Computed values

compound	symmetry	case	method	remark	result
Na3OCl	Pm-3m	-	PBEsol0	-	computed widest band gap in the vicinity of the Fermi level 4.223 eV; computed HOMO-LUMO gap 4.223 eV
GaAlSbBi	R3m	Se substitutional on Sb (Se_Sb), 1 out of 7	LDA	-	computed HOMO-LUMO gap 0.000 eV
ilmenite-type MnSnO3	R-3	Nb substituting for Sn, 1 in 8	r2SCAN	-	lattice constant a 5.373 Å; lattice parameter c 14.41 Å; average nearest-neighbor distance at the 6-coordinate dopant site 2.062 Å; volume change per atom -0.062 %
(10-10)-oriented MgLiP surface	P-62m	22.7 Å thick film	HSE06@PBE	-	VBM depth below vacuum 4.3 eV
Al3PAs2	Cc	(010) surface, 11.9 Å film	PBEsol	-	mean NN distance 2.384 Å; extent of the slab's atomic coordinates along the surface normal 10.41 Å; shortest interatomic contact 2.328 Å
antimony sulfide	-	I substitutional on S (I_S) (6-fold site) in a sheet, -0.5% in-plane biaxial strain, 16.7% I doping	WC	doubtful	net spin magnetisation per cell 0.206 μ_B; largest local magnetic moment (spin contribution) 0.044 μ_B
(001)-oriented γ-TaNO surface	-	19.2 Å thick film	MACE-MPA-0 (machine-learned potential)	-	surface formation energy 1.0 J m-2
(010)-oriented Ta2NbCN2 surface	Amm2	13.7 Å thick film	r2SCAN	-	WF 4.5 eV